Simulation summary

We ran HSE06 on ScInAl2N4 (space group P-4m2) (+2.4% biaxial strain in the (100) plane) and found that its calculated lowest direct band-gap energy E_dir is 2.793 eV.

When Ir₂Cu₂Ni (space group C2/m, monoclinic) is calculated with HSE03, the near-Fermi-level density of states (DOS, window half-width ≈ 0.2 eV) is 0.516 states/eV per atom, the spin polarization P close to the Fermi level is -0.59 % and the max. atomic spin moment ms is 1.132 μB.